With G0W0@ωB97X-D3(BJ)//ωB97X-D3(BJ), we obtain for gaseous ZrF2(NH2) (name: amidodifluorozirconium) (remark: not checked against measurements) a binding energy of occupied level 7 (counted from the highest, with levels of like energy grouped) of 15.5 eV, a binding energy of occupied level 8 (counted from the highest, with levels of like energy grouped) of 16.8 eV, a binding energy of occupied level 9 (counted from the highest, with levels of like energy grouped) of 26.3 eV, a binding energy of occupied level 10 (counted from the highest, with levels of like energy grouped) of 33.9 eV, a binding energy of occupied level 11 (counted from the highest, with levels of like energy grouped) of 35.0 eV and a binding energy of occupied level 12 (counted from the highest, with levels of like energy grouped) of 37.0 eV.
With G0W0@ωB97X-D3(BJ)//ωB97X-D3(BJ), we obtain for gaseous Rh(acac)(C2H4) (name: (acetylacetonato)(ethylene)rhodium) (remark: not checked against measurements) a binding energy of occupied level 7 (counted from the highest, with levels of like energy grouped) of 11.0 eV, a binding energy of occupied level 8 (counted from the highest, with levels of like energy grouped) of 11.3 eV, a binding energy of occupied level 9 (counted from the highest, with levels of like energy grouped) of 12.5 eV, a binding energy of occupied level 10 (counted from the highest, with levels of like energy grouped) of 12.7 eV, a binding energy of occupied level 11 (counted from the highest, with levels of like energy grouped) of 13.2 eV and a binding energy of occupied level 12 (counted from the highest, with levels of like energy grouped) of 13.7 eV.
With G0W0@ωB97X-D3(BJ)//ωB97X-D3(BJ), we obtain for gaseous Rh(CNMe) (name: (methyl isocyanide)rhodium) (remark: not checked against measurements) a binding energy of occupied level 7 (counted from the highest, with levels of like energy grouped) of 13.9 eV, a binding energy of occupied level 8 (counted from the highest, with levels of like energy grouped) of 16.2 eV, a binding energy of occupied level 9 (counted from the highest, with levels of like energy grouped) of 18.3 eV, a binding energy of occupied level 10 (counted from the highest, with levels of like energy grouped) of 24.6 eV and a binding energy of occupied level 11 (counted from the highest, with levels of like energy grouped) of 29.3 eV.
Calculations on gaseous Ir(SiH3) (name: (silyl)iridium) with G0W0@ωB97X-D3(BJ)//ωB97X-D3(BJ) (remark: not checked against measurements) yield a binding energy of occupied level 7 (counted from the highest, with levels of like energy grouped) of 10.4 eV, a binding energy of occupied level 8 (counted from the highest, with levels of like energy grouped) of 10.9 eV, a binding energy of occupied level 9 (counted from the highest, with levels of like energy grouped) of 12.1 eV and a binding energy of occupied level 10 (counted from the highest, with levels of like energy grouped) of 17.3 eV.
With G0W0@ωB97X-D3(BJ)//ωB97X-D3(BJ), we obtain for gaseous SiHF3 (name: trifluorosilane) (remark: not checked against measurements) a binding energy of occupied level 7 (counted from the highest, with levels of like energy grouped) of 20.8 eV, a binding energy of occupied level 8 (counted from the highest, with levels of like energy grouped) of 38.2 eV and a binding energy of occupied level 9 (counted from the highest, with levels of like energy grouped) of 38.9 eV.
With G0W0@ωB97X-D3(BJ)//ωB97X-D3(BJ), we obtain for gaseous IrCp(CO)(SMe2) (name: carbonyl(cyclopentadienyl)(dimethyl sulfide)iridium) (remark: not checked against measurements) a binding energy of occupied level 7 (counted from the highest, with levels of like energy grouped) of 10.8 eV, a binding energy of occupied level 8 (counted from the highest, with levels of like energy grouped) of 12.5 eV, a binding energy of occupied level 9 (counted from the highest, with levels of like energy grouped) of 13.2 eV, a binding energy of occupied level 10 (counted from the highest, with levels of like energy grouped) of 13.2 eV, a binding energy of occupied level 11 (counted from the highest, with levels of like energy grouped) of 13.9 eV and a binding energy of occupied level 12 (counted from the highest, with levels of like energy grouped) of 14.0 eV.
With G0W0@ωB97X-D3(BJ)//ωB97X-D3(BJ), we obtain for gaseous WClBr4 (name: tetrabromochlorotungsten) (remark: not checked against measurements) a binding energy of occupied level 7 (counted from the highest, with levels of like energy grouped) of 11.4 eV, a binding energy of occupied level 8 (counted from the highest, with levels of like energy grouped) of 12.3 eV, a binding energy of occupied level 9 (counted from the highest, with levels of like energy grouped) of 12.6 eV, a binding energy of occupied level 10 (counted from the highest, with levels of like energy grouped) of 12.8 eV, a binding energy of occupied level 11 (counted from the highest, with levels of like energy grouped) of 13.2 eV and a binding energy of occupied level 12 (counted from the highest, with levels of like energy grouped) of 13.3 eV.
With G0W0@ωB97X-D3(BJ)//ωB97X-D3(BJ), we obtain for gaseous HfMe(NMe2)2 (name: bis(dimethylamido)(methyl)hafnium) (remark: not checked against measurements) a binding energy of occupied level 7 (counted from the highest, with levels of like energy grouped) of 12.8 eV, a binding energy of occupied level 8 (counted from the highest, with levels of like energy grouped) of 13.2 eV, a binding energy of occupied level 9 (counted from the highest, with levels of like energy grouped) of 13.2 eV, a binding energy of occupied level 10 (counted from the highest, with levels of like energy grouped) of 13.4 eV, a binding energy of occupied level 11 (counted from the highest, with levels of like energy grouped) of 13.8 eV and a binding energy of occupied level 12 (counted from the highest, with levels of like energy grouped) of 15.1 eV.
With G0W0@ωB97X-D3(BJ)//ωB97X-D3(BJ), we obtain for gaseous GeH3(iBu) (name: isobutylgermane) a binding energy of occupied level 7 (counted from the highest, with levels of like energy grouped) of 14.6 eV, a binding energy of occupied level 8 (counted from the highest, with levels of like energy grouped) of 15.2 eV, a binding energy of occupied level 9 (counted from the highest, with levels of like energy grouped) of 15.9 eV, a binding energy of occupied level 10 (counted from the highest, with levels of like energy grouped) of 17.9 eV and a binding energy of occupied level 11 (counted from the highest, with levels of like energy grouped) of 19.0 eV.
With G0W0@ωB97X-D3(BJ)//ωB97X-D3(BJ), we obtain for gaseous SiMeF3 (name: trifluoro(methyl)silane) a binding energy of occupied level 7 (counted from the highest, with levels of like energy grouped) of 18.3 eV.
With G0W0@ωB97X-D3(BJ)//ωB97X-D3(BJ), we obtain for gaseous TiHF (name: fluorohydridotitanium) (remark: not checked against measurements) a binding energy of occupied level 7 (counted from the highest, with levels of like energy grouped) of 34.8 eV.
With G0W0@ωB97X-D3(BJ)//ωB97X-D3(BJ), we obtain for gaseous GaF(NH2) (name: amidofluorogallium) (remark: not checked against measurements) a binding energy of occupied level 7 (counted from the highest, with levels of like energy grouped) of 14.4 eV, a binding energy of occupied level 8 (counted from the highest, with levels of like energy grouped) of 15.7 eV, a binding energy of occupied level 9 (counted from the highest, with levels of like energy grouped) of 16.3 eV, a binding energy of occupied level 10 (counted from the highest, with levels of like energy grouped) of 16.9 eV, a binding energy of occupied level 11 (counted from the highest, with levels of like energy grouped) of 26.1 eV and a binding energy of occupied level 12 (counted from the highest, with levels of like energy grouped) of 27.0 eV.
Calculations on gaseous IrMeCl (name: chloro(methyl)iridium) with G0W0@ωB97X-D3(BJ)//ωB97X-D3(BJ) (remark: not checked against measurements; a ground state's spin is unsure) yield a binding energy of occupied level 7 (counted from the highest, with levels of like energy grouped) of 10.3 eV, a binding energy of occupied level 8 (counted from the highest, with levels of like energy grouped) of 11.5 eV, a binding energy of occupied level 9 (counted from the highest, with levels of like energy grouped) of 11.6 eV, a binding energy of occupied level 10 (counted from the highest, with levels of like energy grouped) of 12.1 eV, a binding energy of occupied level 11 (counted from the highest, with levels of like energy grouped) of 12.6 eV and a binding energy of occupied level 12 (counted from the highest, with levels of like energy grouped) of 13.1 eV.
With G0W0@ωB97X-D3(BJ)//ωB97X-D3(BJ), we obtain for gaseous NCl2 (name: nitrogen dichloride) (remark: not checked against measurements) a binding energy of occupied level 7 (counted from the highest, with levels of like energy grouped) of 15.3 eV, a binding energy of occupied level 8 (counted from the highest, with levels of like energy grouped) of 15.6 eV, a binding energy of occupied level 9 (counted from the highest, with levels of like energy grouped) of 15.9 eV, a binding energy of occupied level 10 (counted from the highest, with levels of like energy grouped) of 16.7 eV, a binding energy of occupied level 11 (counted from the highest, with levels of like energy grouped) of 17.0 eV and a binding energy of occupied level 12 (counted from the highest, with levels of like energy grouped) of 21.7 eV.
With G0W0@ωB97X-D3(BJ)//ωB97X-D3(BJ), we obtain for gaseous SiPhF3 (name: trifluoro(phenyl)silane) a binding energy of occupied level 7 (counted from the highest, with levels of like energy grouped) of 15.4 eV, a binding energy of occupied level 8 (counted from the highest, with levels of like energy grouped) of 15.8 eV, a binding energy of occupied level 9 (counted from the highest, with levels of like energy grouped) of 16.1 eV, a binding energy of occupied level 10 (counted from the highest, with levels of like energy grouped) of 16.3 eV, a binding energy of occupied level 11 (counted from the highest, with levels of like energy grouped) of 16.3 eV and a binding energy of occupied level 12 (counted from the highest, with levels of like energy grouped) of 17.0 eV.
With G0W0@ωB97X-D3(BJ)//ωB97X-D3(BJ), we obtain for gaseous AgCl(N2) (name: chloro(dinitrogen)silver) (remark: not checked against measurements) a binding energy of occupied level 7 (counted from the highest, with levels of like energy grouped) of 21.5 eV, a binding energy of occupied level 8 (counted from the highest, with levels of like energy grouped) of 22.9 eV and a binding energy of occupied level 9 (counted from the highest, with levels of like energy grouped) of 36.8 eV.
With G0W0@ωB97X-D3(BJ)//ωB97X-D3(BJ), we obtain for gaseous TaHF (name: fluorohydridotantalum) (remark: not checked against measurements; a ground state's spin is unsure) a binding energy of occupied level 7 (counted from the highest, with levels of like energy grouped) of 35.8 eV.
With G0W0@ωB97X-D3(BJ)//ωB97X-D3(BJ), we obtain for gaseous Ir(CO)(PF3) (name: carbonyl(trifluorophosphine)iridium) (remark: not checked against measurements) a binding energy of occupied level 7 (counted from the highest, with levels of like energy grouped) of 13.1 eV, a binding energy of occupied level 8 (counted from the highest, with levels of like energy grouped) of 16.1 eV, a binding energy of occupied level 9 (counted from the highest, with levels of like energy grouped) of 16.5 eV, a binding energy of occupied level 10 (counted from the highest, with levels of like energy grouped) of 16.6 eV, a binding energy of occupied level 11 (counted from the highest, with levels of like energy grouped) of 16.8 eV and a binding energy of occupied level 12 (counted from the highest, with levels of like energy grouped) of 17.7 eV.
With G0W0@ωB97X-D3(BJ)//ωB97X-D3(BJ), we obtain for gaseous Al(CF3)Cl (name: chloro(trifluoromethyl)aluminium) (remark: not checked against measurements) a binding energy of occupied level 7 (counted from the highest, with levels of like energy grouped) of 14.7 eV, a binding energy of occupied level 8 (counted from the highest, with levels of like energy grouped) of 15.1 eV, a binding energy of occupied level 9 (counted from the highest, with levels of like energy grouped) of 15.1 eV, a binding energy of occupied level 10 (counted from the highest, with levels of like energy grouped) of 15.6 eV, a binding energy of occupied level 11 (counted from the highest, with levels of like energy grouped) of 15.6 eV and a binding energy of occupied level 12 (counted from the highest, with levels of like energy grouped) of 16.7 eV.
With G0W0@ωB97X-D3(BJ)//ωB97X-D3(BJ), we obtain for gaseous FeS (name: iron monosulfide) (remark: not checked against measurements) a binding energy of occupied level 7 (counted from the highest, with levels of like energy grouped) of 11.9 eV, a binding energy of occupied level 8 (counted from the highest, with levels of like energy grouped) of 12.4 eV, a binding energy of occupied level 9 (counted from the highest, with levels of like energy grouped) of 19.0 eV and a binding energy of occupied level 10 (counted from the highest, with levels of like energy grouped) of 19.4 eV.
With G0W0@ωB97X-D3(BJ)//ωB97X-D3(BJ), we obtain for gaseous Rh(C5Me5)(cod) (name: (1,5-cyclooctadiene)(pentamethylcyclopentadienyl)rhodium) (remark: not checked against measurements) a binding energy of occupied level 7 (counted from the highest, with levels of like energy grouped) of 9.3 eV, a binding energy of occupied level 8 (counted from the highest, with levels of like energy grouped) of 9.6 eV, a binding energy of occupied level 9 (counted from the highest, with levels of like energy grouped) of 10.9 eV, a binding energy of occupied level 10 (counted from the highest, with levels of like energy grouped) of 11.6 eV, a binding energy of occupied level 11 (counted from the highest, with levels of like energy grouped) of 11.9 eV and a binding energy of occupied level 12 (counted from the highest, with levels of like energy grouped) of 12.3 eV.
Calculations on gaseous TiCl3Br (name: bromotrichlorotitanium) with G0W0@ωB97X-D3(BJ)//ωB97X-D3(BJ) (remark: not checked against measurements) yield a binding energy of occupied level 7 (counted from the highest, with levels of like energy grouped) of 13.6 eV, a binding energy of occupied level 8 (counted from the highest, with levels of like energy grouped) of 14.0 eV, a binding energy of occupied level 9 (counted from the highest, with levels of like energy grouped) of 24.5 eV, a binding energy of occupied level 10 (counted from the highest, with levels of like energy grouped) of 25.1 eV and a binding energy of occupied level 11 (counted from the highest, with levels of like energy grouped) of 25.6 eV.
With G0W0@ωB97X-D3(BJ)//ωB97X-D3(BJ), we obtain for gaseous Zr(MeCp)2Me(OMe) (name: methoxo(methyl)bis(methylcyclopentadienyl)zirconium) (remark: not checked against measurements) a binding energy of occupied level 7 (counted from the highest, with levels of like energy grouped) of 12.3 eV, a binding energy of occupied level 8 (counted from the highest, with levels of like energy grouped) of 12.5 eV, a binding energy of occupied level 9 (counted from the highest, with levels of like energy grouped) of 12.7 eV, a binding energy of occupied level 10 (counted from the highest, with levels of like energy grouped) of 13.3 eV, a binding energy of occupied level 11 (counted from the highest, with levels of like energy grouped) of 13.6 eV and a binding energy of occupied level 12 (counted from the highest, with levels of like energy grouped) of 14.3 eV.
Calculations on gaseous MnCp(CO)2(OH2) (name: aquadicarbonyl(cyclopentadienyl)manganese) with G0W0@ωB97X-D3(BJ)//ωB97X-D3(BJ) (remark: not checked against measurements) yield a binding energy of occupied level 7 (counted from the highest, with levels of like energy grouped) of 13.4 eV, a binding energy of occupied level 8 (counted from the highest, with levels of like energy grouped) of 13.8 eV, a binding energy of occupied level 9 (counted from the highest, with levels of like energy grouped) of 13.9 eV, a binding energy of occupied level 10 (counted from the highest, with levels of like energy grouped) of 13.9 eV, a binding energy of occupied level 11 (counted from the highest, with levels of like energy grouped) of 14.6 eV and a binding energy of occupied level 12 (counted from the highest, with levels of like energy grouped) of 14.8 eV.
With G0W0@ωB97X-D3(BJ)//ωB97X-D3(BJ), we obtain for gaseous SiFBr2 (name: dibromofluorosilyl radical) (remark: not checked against measurements) a binding energy of occupied level 7 (counted from the highest, with levels of like energy grouped) of 13.5 eV, a binding energy of occupied level 8 (counted from the highest, with levels of like energy grouped) of 15.3 eV, a binding energy of occupied level 9 (counted from the highest, with levels of like energy grouped) of 15.8 eV, a binding energy of occupied level 10 (counted from the highest, with levels of like energy grouped) of 16.6 eV, a binding energy of occupied level 11 (counted from the highest, with levels of like energy grouped) of 19.0 eV and a binding energy of occupied level 12 (counted from the highest, with levels of like energy grouped) of 24.7 eV.
Calculations on gaseous IrCl2 (name: iridium dichloride) with G0W0@ωB97X-D3(BJ)//ωB97X-D3(BJ) (remark: not checked against measurements) yield a binding energy of occupied level 7 (counted from the highest, with levels of like energy grouped) of 12.7 eV, a binding energy of occupied level 8 (counted from the highest, with levels of like energy grouped) of 12.7 eV, a binding energy of occupied level 9 (counted from the highest, with levels of like energy grouped) of 12.9 eV, a binding energy of occupied level 10 (counted from the highest, with levels of like energy grouped) of 14.5 eV, a binding energy of occupied level 11 (counted from the highest, with levels of like energy grouped) of 15.3 eV and a binding energy of occupied level 12 (counted from the highest, with levels of like energy grouped) of 15.9 eV.
With G0W0@ωB97X-D3(BJ)//ωB97X-D3(BJ), we obtain for gaseous LuOCl (name: chlorooxolutetium) (remark: not checked against measurements) a binding energy of occupied level 7 (counted from the highest, with levels of like energy grouped) of 23.4 eV, a binding energy of occupied level 8 (counted from the highest, with levels of like energy grouped) of 24.7 eV and a binding energy of occupied level 9 (counted from the highest, with levels of like energy grouped) of 36.2 eV.
With G0W0@ωB97X-D3(BJ)//ωB97X-D3(BJ), we obtain for gaseous ReO3Cl (name: chlorotrioxorhenium) (remark: not checked against measurements) a binding energy of occupied level 7 (counted from the highest, with levels of like energy grouped) of 16.1 eV, a binding energy of occupied level 8 (counted from the highest, with levels of like energy grouped) of 16.4 eV, a binding energy of occupied level 9 (counted from the highest, with levels of like energy grouped) of 26.2 eV and a binding energy of occupied level 10 (counted from the highest, with levels of like energy grouped) of 30.0 eV.
With G0W0@ωB97X-D3(BJ)//ωB97X-D3(BJ), we obtain for gaseous Ru(O2CH)2 (name: bis(formato)ruthenium) (remark: not checked against measurements) a binding energy of occupied level 7 (counted from the highest, with levels of like energy grouped) of 12.0 eV, a binding energy of occupied level 8 (counted from the highest, with levels of like energy grouped) of 12.6 eV, a binding energy of occupied level 9 (counted from the highest, with levels of like energy grouped) of 13.2 eV, a binding energy of occupied level 10 (counted from the highest, with levels of like energy grouped) of 13.5 eV, a binding energy of occupied level 11 (counted from the highest, with levels of like energy grouped) of 15.8 eV and a binding energy of occupied level 12 (counted from the highest, with levels of like energy grouped) of 16.0 eV.
With G0W0@ωB97X-D3(BJ)//ωB97X-D3(BJ), we obtain for gaseous PhCF3 (name: trifluoromethylbenzene) a binding energy of occupied level 7 (counted from the highest, with levels of like energy grouped) of 15.1 eV, a binding energy of occupied level 8 (counted from the highest, with levels of like energy grouped) of 15.4 eV, a binding energy of occupied level 9 (counted from the highest, with levels of like energy grouped) of 15.5 eV, a binding energy of occupied level 10 (counted from the highest, with levels of like energy grouped) of 16.0 eV, a binding energy of occupied level 11 (counted from the highest, with levels of like energy grouped) of 16.0 eV and a binding energy of occupied level 12 (counted from the highest, with levels of like energy grouped) of 16.5 eV.
Calculations on gaseous Rh(CO)(NH3) (name: ammine(carbonyl)rhodium) with G0W0@ωB97X-D3(BJ)//ωB97X-D3(BJ) (remark: not checked against measurements) yield a binding energy of occupied level 7 (counted from the highest, with levels of like energy grouped) of 12.9 eV, a binding energy of occupied level 8 (counted from the highest, with levels of like energy grouped) of 14.8 eV, a binding energy of occupied level 9 (counted from the highest, with levels of like energy grouped) of 15.1 eV, a binding energy of occupied level 10 (counted from the highest, with levels of like energy grouped) of 17.9 eV, a binding energy of occupied level 11 (counted from the highest, with levels of like energy grouped) of 18.3 eV and a binding energy of occupied level 12 (counted from the highest, with levels of like energy grouped) of 29.4 eV.
With G0W0@ωB97X-D3(BJ)//ωB97X-D3(BJ), we obtain for gaseous SnMe2(vinyl) (name: dimethyl(vinyl)tin) (remark: not checked against measurements) a binding energy of occupied level 7 (counted from the highest, with levels of like energy grouped) of 14.2 eV, a binding energy of occupied level 8 (counted from the highest, with levels of like energy grouped) of 14.5 eV, a binding energy of occupied level 9 (counted from the highest, with levels of like energy grouped) of 14.8 eV, a binding energy of occupied level 10 (counted from the highest, with levels of like energy grouped) of 15.7 eV, a binding energy of occupied level 11 (counted from the highest, with levels of like energy grouped) of 18.7 eV and a binding energy of occupied level 12 (counted from the highest, with levels of like energy grouped) of 22.0 eV.